Relaxed structures from a DFT study of Zn on Si's site at the Frank partial of interstitial type in Si (Fd-3m)

They can include metastable forms and reference structures, such as a clean host or a free molecule. Learned potentials proposed many of the starting structures, and made any amorphous part.

The defect in the dipole's cell (Si623Zn, charge -2), relaxed in r2SCAN:
624
Lattice="20.0514 -20.3168 -0.0005 20.2121 20.3168 -0.0013 0 0 15.3992" pbc="T T T"
Si 25.352 -12.396 0.018
Si 18.64 -9.757 0.018
Si 14.11 -9.148 0.005
Si 20.89 -9.012 0.037
Si 14.136 -6.758 0.042
Si 25.572 6.788 0.038
Si 18.806 9.021 0.037
Si 25.589 9.178 0.001
Si 21.055 9.77 0.015
Si 14.336 12.401 0.022
Si 25.369 -10.053 0.054
Si 27.655 -9.526 0.097
Si 27.651 -7.146 0.11
Si 20.923 -6.662 0.074
Si 29.914 -6.561 0.124
Si 23.202 -5.976 0.092
Si 16.37 -5.89 0.065
Si 23.264 -3.603 0.126
Si 16.392 -3.51 0.114
Si 25.548 -2.892 0.141
Si 11.807 -2.805 0.119
Si 18.671 -2.734 0.122
Si 21.055 2.747 0.118
Si 27.949 2.883 0.09
Si 23.334 3.524 0.105
Si 16.46 3.606 0.134
Si 23.341 5.906 0.059
Si 16.502 5.981 0.096
Si 9.777 6.559 0.129
Si 18.782 6.669 0.074
Si 12.043 7.14 0.116
Si 12.04 9.521 0.099
Si 14.324 10.056 0.057
Si 29.927 -4.167 0.181
Si 25.664 -0.489 0.182
Si 18.73 -0.362 0.185
Si 21.01 0.374 0.18
Si 14.173 2.897 0.164
Si 9.758 4.163 0.175
Si 14.183 0.478 0.277
Si 11.922 -0.291 0.425
Zn 27.95 0.435 0.509
Si 8.299 -1.338 1.474
Si 31.36 1.364 1.529
Si 6.011 -1.136 1.6
Si 33.648 1.154 1.627
Si 35.811 -1.941 1.742
Si 33.695 -1.11 1.669
Si 5.949 1.125 1.657
Si 3.838 1.954 1.742
Si 37.795 1.981 1.741
Si 22.079 18.35 1.735
Si 19.731 -19.146 1.756
Si 17.547 -15.992 1.842
Si 6.396 -4.768 1.841
Si 8.514 -3.633 1.841
Si 31.17 3.671 1.837
Si 33.29 4.792 1.847
Si 22.133 16.008 1.837
Si 19.931 19.159 1.755
Si 24.112 -16.063 1.871
Si 19.744 -15.203 1.858
Si 26.439 -13.254 1.943
Si 13.067 -13.197 1.873
Si 19.744 -12.871 1.899
Si 15.25 -12.223 1.892
Si 21.98 -12.146 1.919
Si 15.264 -9.864 1.927
Si 10.804 -9.562 1.894
Si 17.494 -9.012 1.947
Si 10.865 -7.188 1.889
Si 33.326 -4.731 1.906
Si 35.62 -4.244 1.873
Si 6.358 4.738 1.898
Si 28.833 7.224 1.89
Si 22.205 9.029 1.943
Si 28.891 9.596 1.894
Si 24.433 9.888 1.923
Si 17.709 12.155 1.919
Si 24.442 12.246 1.887
Si 19.945 12.884 1.897
Si 26.627 13.222 1.867
Si 13.25 13.259 1.946
Si 19.938 15.216 1.856
Si 28.74 -10.444 2.026
Si 22.006 -9.81 1.959
Si 24.283 -9.184 1.982
Si 30.999 -7.498 2.035
Si 24.311 -6.821 2.014
Si 17.521 -6.649 1.986
Si 26.592 -6.2 2.038
Si 12.979 -6.018 1.971
Si 19.784 -5.878 2.002
Si 12.977 -3.585 2.034
Si 19.829 -3.513 2.04
Si 15.236 -2.728 2.046
Si 24.512 2.739 2.022
Si 19.898 3.527 2.038
Si 26.758 3.633 2
Si 19.926 5.892 2
Si 26.719 6.055 1.977
Si 13.111 6.207 2.043
Si 22.189 6.666 1.98
Si 15.392 6.827 2.017
Si 8.693 7.494 2.038
Si 15.414 9.191 1.983
Si 17.69 9.819 1.958
Si 10.956 10.441 2.026
Si 26.641 -3.794 2.065
Si 22.12 -2.786 2.05
Si 22.187 -0.409 2.095
Si 24.484 0.333 2.091
Si 17.584 0.425 2.115
Si 17.608 2.801 2.06
Si 10.794 3.156 2.134
Si 13.074 3.8 2.079
Si 28.921 -3.157 2.164
Si 15.317 -0.335 2.173
Si 28.877 -0.738 2.44
Si 10.879 0.719 2.426
Si 8.825 -0.067 3.337
Si 30.874 0.066 3.397
Si 5.032 -1.927 3.548
Si 32.553 -1.581 3.621
Si 7.148 1.595 3.578
Si 34.639 1.942 3.569
Si 20.748 -18.344 3.686
Si 2.875 -1.159 3.651
Si 36.822 -1.142 3.667
Si 2.836 1.154 3.667
Si 36.793 1.173 3.659
Si 18.912 18.357 3.683
Si 20.822 -16.001 3.778
Si 23.04 -15.265 3.799
Si 16.453 -15.225 3.773
Si 23.072 -12.951 3.841
Si 16.418 -12.901 3.813
Si 18.633 -12.097 3.829
Si 11.95 -10.223 3.82
Si 9.715 -6.535 3.804
Si 5.19 -4.216 3.757
Si 9.739 -4.147 3.79
Si 32.248 -3.871 3.831
Si 7.443 3.88 3.82
Si 29.954 4.174 3.789
Si 34.496 4.235 3.761
Si 29.98 6.562 3.805
Si 32.108 7.73 3.801
Si 27.744 10.253 3.819
Si 21.059 12.111 3.826
Si 27.797 12.615 3.798
Si 23.273 12.92 3.808
Si 16.617 12.959 3.842
Si 23.232 15.242 3.767
Si 16.643 15.274 3.8
Si 18.86 16.013 3.777
Si 25.353 -12.395 3.868
Si 25.371 -10.052 3.904
Si 18.643 -9.755 3.868
Si 27.656 -9.522 3.947
Si 14.107 -9.153 3.855
Si 20.893 -9.009 3.886
Si 14.135 -6.76 3.892
Si 20.925 -6.657 3.924
Si 23.205 -5.97 3.941
Si 16.37 -5.891 3.914
Si 27.897 2.816 3.948
Si 23.338 3.518 3.939
Si 23.34 5.903 3.906
Si 16.502 5.981 3.944
Si 18.782 6.669 3.922
Si 25.564 6.796 3.891
Si 18.806 9.02 3.886
Si 25.585 9.184 3.856
Si 12.04 9.522 3.948
Si 21.055 9.77 3.864
Si 14.325 10.055 3.907
Si 14.337 12.399 3.871
Si 27.658 -7.141 3.96
Si 29.927 -6.574 3.985
Si 29.941 -4.186 4.032
Si 23.257 -3.594 3.976
Si 16.392 -3.511 3.963
Si 25.544 -2.885 3.997
Si 11.807 -2.805 3.969
Si 18.672 -2.734 3.968
Si 18.735 -0.362 4.026
Si 21.018 0.374 4.011
Si 21.057 2.747 3.963
Si 14.173 2.896 4.012
Si 16.46 3.605 3.982
Si 9.757 4.163 4.024
Si 9.777 6.559 3.978
Si 12.043 7.141 3.965
Si 25.556 -0.462 4.089
Si 14.183 0.477 4.125
Si 11.922 -0.292 4.273
Si 27.824 0.282 4.269
Si 8.295 -1.338 5.325
Si 31.398 1.35 5.357
Si 6.007 -1.136 5.452
Si 33.748 -1.111 5.546
Si 5.945 1.125 5.508
Si 33.681 1.151 5.484
Si 19.735 -19.146 5.609
Si 35.852 -1.946 5.609
Si 3.833 1.953 5.595
Si 37.8 1.981 5.595
Si 22.077 18.351 5.585
Si 19.927 19.159 5.606
Si 24.112 -16.064 5.721
Si 17.549 -15.992 5.693
Si 19.745 -15.203 5.709
Si 13.066 -13.202 5.722
Si 19.745 -12.871 5.749
Si 15.25 -12.225 5.742
Si 10.802 -9.566 5.744
Si 10.865 -7.19 5.738
Si 6.395 -4.766 5.692
Si 35.627 -4.246 5.726
Si 8.513 -3.632 5.692
Si 31.179 3.651 5.69
Si 6.358 4.737 5.748
Si 33.294 4.787 5.696
Si 28.83 7.214 5.739
Si 28.89 9.589 5.742
Si 24.44 12.249 5.739
Si 19.945 12.884 5.747
Si 26.626 13.225 5.718
Si 19.939 15.216 5.706
Si 22.133 16.009 5.686
Si 26.439 -13.254 5.792
Si 21.982 -12.145 5.769
Si 15.263 -9.866 5.777
Si 22.007 -9.809 5.808
Si 24.283 -9.183 5.831
Si 17.493 -9.014 5.796
Si 17.518 -6.651 5.835
Si 12.979 -6.019 5.821
Si 33.332 -4.733 5.753
Si 19.925 5.891 5.849
Si 26.719 6.037 5.814
Si 22.187 6.663 5.827
Si 22.204 9.028 5.792
Si 15.414 9.189 5.833
Si 17.69 9.818 5.808
Si 24.43 9.892 5.776
Si 17.71 12.155 5.769
Si 13.255 13.257 5.798
Si 28.741 -10.444 5.875
Si 31.005 -7.506 5.892
Si 24.31 -6.82 5.863
Si 26.591 -6.202 5.887
Si 19.781 -5.88 5.851
Si 26.63 -3.793 5.917
Si 12.977 -3.586 5.883
Si 19.82 -3.516 5.89
Si 22.109 -2.788 5.903
Si 15.236 -2.729 5.895
Si 24.477 2.742 5.882
Si 17.608 2.8 5.908
Si 19.897 3.527 5.884
Si 26.734 3.599 5.866
Si 13.075 3.799 5.928
Si 13.112 6.205 5.892
Si 15.393 6.826 5.867
Si 8.693 7.494 5.888
Si 10.959 10.435 5.88
Si 28.908 -3.149 5.981
Si 22.14 -0.412 5.954
Si 15.317 -0.335 6.02
Si 24.408 0.345 5.987
Si 17.585 0.424 5.959
Si 10.795 3.155 5.983
Si 28.815 -0.705 6.286
Si 10.88 0.718 6.274
Si 8.827 -0.066 7.185
Si 30.856 0.08 7.216
Si 5.026 -1.925 7.399
Si 7.15 1.595 7.426
Si 34.647 1.945 7.43
Si 20.741 -18.345 7.544
Si 32.531 -1.583 7.454
Si 2.868 -1.159 7.505
Si 36.841 -1.14 7.535
Si 2.829 1.154 7.522
Si 36.8 1.174 7.515
Si 18.925 18.356 7.544
Si 20.821 -16.001 7.63
Si 23.04 -15.265 7.649
Si 16.454 -15.224 7.624
Si 5.188 -4.214 7.607
Si 9.74 -4.148 7.639
Si 29.956 4.166 7.638
Si 34.497 4.237 7.614
Si 32.107 7.727 7.649
Si 27.798 12.612 7.646
Si 23.23 15.246 7.618
Si 18.862 16.012 7.629
Si 23.072 -12.951 7.691
Si 16.418 -12.901 7.663
Si 25.353 -12.395 7.718
Si 18.633 -12.097 7.678
Si 11.949 -10.226 7.669
Si 18.642 -9.756 7.718
Si 14.106 -9.155 7.704
Si 20.892 -9.01 7.736
Si 14.134 -6.762 7.742
Si 9.715 -6.535 7.653
Si 32.248 -3.873 7.674
Si 7.443 3.88 7.669
Si 29.979 6.556 7.653
Si 25.566 6.781 7.736
Si 18.805 9.02 7.736
Si 25.588 9.175 7.7
Si 21.054 9.769 7.714
Si 27.744 10.249 7.667
Si 21.057 12.111 7.676
Si 14.341 12.398 7.722
Si 23.269 12.925 7.658
Si 16.62 12.957 7.693
Si 16.647 15.272 7.652
Si 25.371 -10.052 7.754
Si 27.657 -9.524 7.796
Si 27.655 -7.142 7.809
Si 20.922 -6.659 7.773
Si 29.92 -6.561 7.826
Si 23.201 -5.973 7.791
Si 16.368 -5.892 7.764
Si 23.247 -3.596 7.828
Si 16.389 -3.512 7.813
Si 11.807 -2.805 7.818
Si 18.666 -2.736 7.819
Si 21.044 2.748 7.816
Si 27.889 2.822 7.812
Si 23.321 3.525 7.802
Si 16.461 3.605 7.832
Si 23.334 5.906 7.758
Si 16.502 5.98 7.794
Si 9.778 6.557 7.827
Si 18.781 6.668 7.772
Si 12.044 7.135 7.815
Si 12.043 9.514 7.798
Si 14.326 10.054 7.757
Si 29.935 -4.163 7.87
Si 25.533 -2.889 7.851
Si 18.718 -0.364 7.879
Si 20.991 0.375 7.87
Si 14.173 2.896 7.862
Si 9.758 4.162 7.874
Si 25.517 -0.467 7.952
Si 14.184 0.477 7.974
Si 11.924 -0.292 8.123
Si 27.773 0.302 8.125
Si 8.298 -1.337 9.172
Si 31.372 1.351 9.203
Si 6.01 -1.136 9.299
Si 33.658 1.151 9.329
Si 33.718 -1.111 9.391
Si 5.949 1.125 9.357
Si 3.838 1.954 9.443
Si 22.075 18.351 9.444
Si 19.723 -19.146 9.469
Si 17.547 -15.993 9.544
Si 6.396 -4.766 9.54
Si 8.514 -3.632 9.54
Si 35.828 -1.943 9.457
Si 37.784 1.98 9.461
Si 31.174 3.652 9.544
Si 33.291 4.788 9.547
Si 22.133 16.009 9.539
Si 19.925 19.159 9.47
Si 24.112 -16.063 9.571
Si 19.744 -15.204 9.559
Si 26.439 -13.255 9.642
Si 13.064 -13.201 9.572
Si 19.744 -12.872 9.599
Si 15.248 -12.225 9.591
Si 21.98 -12.146 9.619
Si 15.262 -9.866 9.626
Si 10.802 -9.565 9.592
Si 17.492 -9.015 9.646
Si 10.865 -7.19 9.587
Si 33.331 -4.733 9.601
Si 35.625 -4.246 9.573
Si 6.358 4.737 9.597
Si 28.831 7.212 9.588
Si 22.203 9.029 9.642
Si 28.891 9.588 9.589
Si 24.43 9.893 9.618
Si 17.709 12.155 9.622
Si 24.44 12.25 9.583
Si 19.945 12.883 9.599
Si 26.626 13.225 9.565
Si 13.253 13.257 9.645
Si 19.938 15.216 9.559
Si 28.741 -10.447 9.724
Si 22.005 -9.811 9.658
Si 24.282 -9.186 9.68
Si 31.004 -7.509 9.729
Si 24.307 -6.823 9.713
Si 17.516 -6.653 9.685
Si 26.588 -6.208 9.737
Si 12.979 -6.018 9.67
Si 19.779 -5.882 9.702
Si 12.977 -3.585 9.733
Si 19.816 -3.518 9.741
Si 15.235 -2.728 9.746
Si 24.468 2.742 9.737
Si 19.894 3.528 9.741
Si 26.724 3.603 9.728
Si 19.923 5.892 9.7
Si 26.716 6.04 9.667
Si 13.112 6.204 9.744
Si 22.185 6.665 9.681
Si 15.393 6.826 9.717
Si 8.693 7.492 9.736
Si 15.415 9.189 9.684
Si 17.69 9.818 9.66
Si 10.958 10.432 9.722
Si 26.623 -3.8 9.768
Si 28.901 -3.157 9.829
Si 22.103 -2.791 9.756
Si 22.12 -0.414 9.805
Si 24.379 0.345 9.844
Si 17.58 0.425 9.815
Si 17.605 2.8 9.761
Si 10.795 3.155 9.834
Si 13.076 3.799 9.779
Si 15.314 -0.334 9.872
Si 28.802 -0.713 10.118
Si 10.881 0.718 10.124
Si 8.828 -0.068 11.034
Si 30.828 0.085 11.067
Si 5.035 -1.927 11.248
Si 32.504 -1.58 11.306
Si 7.152 1.595 11.276
Si 34.593 1.934 11.299
Si 20.75 -18.344 11.39
Si 2.879 -1.159 11.354
Si 36.805 -1.143 11.393
Si 2.838 1.154 11.369
Si 36.759 1.172 11.374
Si 18.899 18.358 11.398
Si 20.822 -16.001 11.479
Si 23.04 -15.265 11.499
Si 16.45 -15.227 11.473
Si 23.071 -12.952 11.541
Si 16.415 -12.904 11.512
Si 18.63 -12.099 11.528
Si 11.949 -10.223 11.518
Si 9.715 -6.534 11.501
Si 5.191 -4.217 11.457
Si 9.74 -4.147 11.488
Si 32.245 -3.876 11.52
Si 7.444 3.88 11.519
Si 29.951 4.17 11.491
Si 34.491 4.232 11.465
Si 29.98 6.559 11.504
Si 32.106 7.731 11.498
Si 25.585 9.186 11.543
Si 27.744 10.253 11.512
Si 21.059 12.111 11.526
Si 27.798 12.614 11.493
Si 23.273 12.92 11.507
Si 16.616 12.96 11.544
Si 23.233 15.242 11.468
Si 16.641 15.275 11.504
Si 18.857 16.013 11.479
Si 25.352 -12.397 11.567
Si 25.369 -10.055 11.603
Si 18.64 -9.758 11.567
Si 27.655 -9.53 11.644
Si 14.106 -9.153 11.554
Si 20.89 -9.012 11.586
Si 14.134 -6.761 11.591
Si 20.92 -6.661 11.623
Si 23.199 -5.976 11.642
Si 16.368 -5.891 11.614
Si 23.336 5.907 11.609
Si 16.502 5.981 11.645
Si 18.782 6.668 11.624
Si 25.56 6.799 11.581
Si 18.806 9.02 11.587
Si 12.04 9.521 11.648
Si 21.055 9.769 11.565
Si 14.324 10.055 11.607
Si 14.336 12.399 11.572
Si 27.654 -7.152 11.656
Si 29.922 -6.584 11.663
Si 29.939 -4.199 11.703
Si 23.246 -3.601 11.679
Si 16.389 -3.512 11.664
Si 25.532 -2.895 11.703
Si 11.807 -2.804 11.668
Si 18.667 -2.735 11.672
Si 18.719 -0.363 11.733
Si 20.993 0.375 11.73
Si 21.048 2.748 11.67
Si 27.88 2.831 11.672
Si 14.173 2.896 11.714
Si 23.328 3.524 11.664
Si 16.46 3.605 11.684
Si 9.758 4.163 11.724
Si 9.777 6.559 11.678
Si 12.043 7.14 11.665
Si 25.491 -0.472 11.794
Si 14.184 0.477 11.826
Si 27.737 0.298 11.947
Si 11.923 -0.292 11.974
Si 8.3 -1.338 13.023
Si 31.279 1.336 13.089
Si 6.012 -1.136 13.15
Si 5.951 1.125 13.207
Si 33.585 1.15 13.204
Si 19.73 -19.146 13.308
Si 35.784 -1.935 13.319
Si 33.658 -1.11 13.265
Si 3.84 1.954 13.293
Si 37.793 1.98 13.295
Si 22.08 18.349 13.286
Si 19.932 19.159 13.309
Si 24.113 -16.063 13.421
Si 17.546 -15.994 13.393
Si 19.743 -15.204 13.408
Si 13.064 -13.199 13.421
Si 19.743 -12.873 13.449
Si 15.248 -12.224 13.44
Si 10.803 -9.561 13.441
Si 10.865 -7.187 13.436
Si 6.397 -4.768 13.39
Si 35.616 -4.242 13.425
Si 8.515 -3.633 13.39
Si 31.165 3.66 13.401
Si 6.359 4.738 13.447
Si 33.286 4.789 13.393
Si 28.832 7.224 13.435
Si 28.891 9.595 13.436
Si 24.443 12.246 13.436
Si 19.945 12.883 13.447
Si 26.628 13.222 13.415
Si 19.938 15.216 13.407
Si 22.133 16.007 13.387
Si 26.439 -13.254 13.492
Si 21.979 -12.148 13.469
Si 15.263 -9.865 13.475
Si 22.003 -9.813 13.508
Si 24.28 -9.189 13.53
Si 17.493 -9.014 13.495
Si 17.518 -6.651 13.535
Si 12.979 -6.017 13.52
Si 33.323 -4.731 13.453
Si 26.714 6.059 13.5
Si 22.188 6.666 13.532
Si 22.205 9.029 13.492
Si 15.414 9.19 13.533
Si 17.69 9.819 13.509
Si 24.433 9.888 13.472
Si 17.709 12.155 13.47
Si 13.248 13.259 13.496
Si 28.739 -10.445 13.575
Si 30.998 -7.501 13.586
Si 24.306 -6.828 13.563
Si 26.588 -6.217 13.581
Si 19.781 -5.881 13.552
Si 26.631 -3.815 13.614
Si 12.978 -3.585 13.583
Si 19.822 -3.516 13.592
Si 28.92 -3.189 13.649
Si 22.111 -2.79 13.61
Si 15.236 -2.728 13.596
Si 24.495 2.74 13.591
Si 17.607 2.801 13.611
Si 19.896 3.528 13.592
Si 26.742 3.643 13.592
Si 13.075 3.8 13.629
Si 19.926 5.892 13.551
Si 13.112 6.206 13.593
Si 15.393 6.827 13.567
Si 8.693 7.494 13.587
Si 10.955 10.439 13.576
Si 22.143 -0.412 13.657
Si 15.316 -0.334 13.724
Si 24.413 0.336 13.72
Si 17.583 0.425 13.668
Si 10.795 3.156 13.684
Si 28.714 -0.802 13.878
Si 10.881 0.719 13.975
Si 8.828 -0.068 14.885
Si 30.68 0.09 14.977
Si 5.033 -1.928 15.097
Si 7.152 1.595 15.126
Si 34.621 1.944 15.12
Si 20.749 -18.344 15.236
Si 32.42 -1.574 15.174
Si 2.877 -1.16 15.201
Si 36.825 -1.141 15.224
Si 2.836 1.154 15.217
Si 36.78 1.174 15.206
Si 18.914 18.356 15.235
Si 20.822 -16.001 15.328
Si 23.04 -15.265 15.348
Si 16.449 -15.225 15.322
Si 5.191 -4.217 15.306
Si 9.74 -4.148 15.339
Si 29.951 4.232 15.338
Si 34.49 4.237 15.311
Si 32.116 7.747 15.349
Si 27.799 12.612 15.345
Si 23.232 15.242 15.317
Si 18.858 16.012 15.327
Si 23.071 -12.951 15.391
Si 16.415 -12.902 15.361
Si 18.63 -12.098 15.378
Si 11.953 -10.212 15.368
Si 9.716 -6.535 15.352
Si 32.237 -3.878 15.378
Si 7.444 3.88 15.369
Si 29.995 6.595 15.353
Si 27.747 10.25 15.365
Si 21.059 12.111 15.375
Si 23.273 12.92 15.357
Si 16.616 12.96 15.391
Si 16.64 15.275 15.351
